Simulation summary

[PBEsol+DMFT] Sc4IrCoPt2 in R-3m, #166: maximum dynamically screened moment of a d shell in the paramagnetic state = 0.750 Bohr magnetons, maximum equal-time d-shell moment = 1.533 Bohr magnetons, m*/m_band = 1.661